Calculated properties

r2SCAN+SOC predicts that the (010) surface of Au4AgSn [C2/m] (13.2 Å film) (remark: doubtful: it includes the strain energy of another functional's geometry) has a surface energy of 1.02 J m⁻².
DFT-r2SCAN gives Ni substituting for Mn in VMnAl2 [P4/mmm] (1 in 8) a N(E) within ~0.4 eV of EF of 0.620 states/eV per atom, a degree of spin polarisation around EF of -12.56 %, a total spin magnetic moment of the cell of 21.44 μB and a maximum local spin moment of 2.868 μB.